DFT results

With DFT (PBEsol), we obtain for ordered Na₀.₇₅Li₀.₂₅O (Cm, monoclinic) (remark: doubtful: the cell and its end members may not have kept one structure) an energy of mixing from LiO and NaO in the C2/m structure of 41.74 meV/atom.